Calculations on Ga4AsSb3 (#156) with PET-OMat-S (machine-learned potential) yield a formation energy per atom of -0.16 eV/atom.
Calculations on francium palladium selenide (FrPdSe2) (#63) with DFT-r2SCAN yield a mean atomic volume of 42.0 Å³ per atom.
Calculations on Ba4BiTe2Br (I4/mmm) with optB88-vdW yield a mean atomic volume of 42.8 Å³ per atom.
Calculations on Pb3Sn2S4Se (#160) (-0.8% biaxial strain in the (0001) plane) with DFT-HSE06 yield a calculated bandgap of 0.19 eV.
With DFT-PBEsol, we obtain for magnesium gold zinc selenide (MgAuZn2Se4) (#121) (+1.2% biaxial strain in the (001) plane) (remark: without LO-TO splitting) a highest Γ-point phonon frequency of 280 cm-1.
With DFT-HSE06, we obtain for vanadium rhodium carbide (V2RhC) (#160) a N(E) within ~0.2 eV of EF of 0.412 states/eV per atom and a mean Fermi speed of 3.806 10⁵ m/s.
Calculations on CoCu4In (F-43m) with DFT-PBEsol (remark: not the ground state) yield a theoretical density of 9.256 g/cm³, a mean nearest-neighbour (NN) spacing of 2.515 angstrom, a cell parameter a of 6.747 angstrom and a mean distance d_avg of the 16 nearest atoms from the Co site of 2.827 angstrom.
With DFT-r2SCAN, we obtain for Pb2ZnS3 (C2/m) a reciprocal of the direction-averaged inverse hole effective mass of 0.423 m_e.
With PET-MAD-S 1.6 (machine-learned potential), we obtain for Zn2SbBr (I-42d) (remark: without LO-TO splitting) a highest Γ-point phonon frequency of 245 cm-1.
Calculations on the Hf-Zr-Cr-Mo compound HfZrCrMo3 (#160) with AM05 yield a N(E) within ~0.2 eV of EF of 0.578 states/eV per atom.
Calculations on ZrSn2SSe5 (P3m1) with r2SCAN+rVV10 yield an average electron effective mass of 0.45 m_e.
As measured, Bi2O3 (phase not stated) has a band gap of 2.8 eV (n-type). Calculations on epsilon-bismuth oxide with DFT (LDA) yield a calculated bandgap of 2.25 eV.